DFT results

Calculations on YTaN2O (space group Pmc21) with r2SCAN+D3(BJ) (remark: doubtful: it includes the strain energy of another functional's geometry) yield a heat of formation of -2.25 eV per atom. Calculations on Ru4Co4Si3Ge (space group Pm) with r2SCAN yield an electronic density of states near the Fermi level (within about 0.4 eV) of 0.709 states/eV per atom, a near-E_F spin polarization of -24.29 % and a largest on-site spin moment of 1.495 μB. With HSE06, we obtain for the (10-10) facet of La2PtAs2 (space group P6_3/mmc) (7.5 Å film) an electronic density of states near the Fermi level (within about 0.2 eV) of 0.242 states/eV per atom. With PBEsol, we obtain for Zr3PdZn2 (space group P4/mmm) an electronic density of states near the Fermi level (within about 0.2 eV) of 0.770 states/eV per atom, a Hill shear modulus of 32.87 GPa, a polycrystalline Young's modulus (Hill) of 90.82 GPa, an elastic tensor component C11 of 147.4 GPa, an elastic tensor component C12 of 121.9 GPa and an elastic tensor component C13 of 114.4 GPa. With HSE06, we obtain for a neutral germanium interstitial in Ba2Pt6SnGe (space group C2/m) (30-atom cell) an electronic density of states near the Fermi level (within about 0.4 eV) of 0.330 states/eV per atom. With PBEsol, we obtain for the (010) facet of Tl5Cl3Br2 (space group C2/m) (4.4 Å film) an electron affinity χ of 2.15 eV. With HSE06, we obtain for a silver atom occupying a copper lattice site in Ir4Cu (space group I4/m) (1 in 8) an electronic density of states near the Fermi level (within about 0.4 eV) of 0.650 states/eV per atom. Calculations on a bromine atom occupying a silver lattice site in AgC4N3 (space group Ima2) (1 in 4) with optB88-vdW yield a theoretical largest spacing between adjacent energy levels near the Fermi level of 1.945 eV and a theoretical E_gap (HOMO-LUMO) of 1.945 eV. With r2SCAN, we obtain for Sr2CaAg2 (space group P4/mbm) an electronic density of states near the Fermi level (within about 0.4 eV) of 0.641 states/eV per atom. Calculations on MgSnSb2 (space group I-42d) with MACE-MPA-0 (machine-learned potential) yield a mean atomic volume of 35.2 Å³ per atom. Calculations on MnSeF (space group P3m1) with rev-vdW-DF2 yield an a of 3.358 Å, a unit cell dimension c of 5.376 Å, a crystallographic density D_x of 4.835 g/cm3, a mean nearest-neighbour distance of 2.276 Å and an average distance from Mn to its 3 nearest neighbors of 2.169 Å. Calculations on the (11-20) surface of La2CoAlO6 (space group R-3) (5.4 Å film) with PBEsol (remark: doubtful) yield an ionization potential (IP) of 4.82 eV. With r2SCAN, we obtain for a neutral zinc interstitial in Ca3Zn (space group Cmcm) (24-atom cell) a max. displacement of host atoms of 0.539 Å. Calculations on a neutral Pb-on-Sn antisite in Pb3Sn2SSe4 (space group I4/mmm) (30-atom cell, from the pure elements) with r2SCAN (remark: doubtful: the cells may differ in a second way, such as a distortion that only some of them made, so their differences needn't come from the stated change) yield a defect formation energy of -0.62 eV. With HSE12s, we obtain for the (100) surface of InPS2Se2 (space group C2) (11.8 Å film) a theoretical minimum direct band gap of 2.619 eV. Calculations on an iron atom occupying a nickel lattice site in Sr2NiSi3 (space group Pmm2) (1 in 4) with HSE06 yield an electronic density of states near the Fermi level (within about 0.4 eV) of 0.252 states/eV per atom, a near-E_F spin polarization of -0.67 %, a total spin magnetic moment of the cell of 2.991 μB and a largest on-site spin moment of 2.970 μB.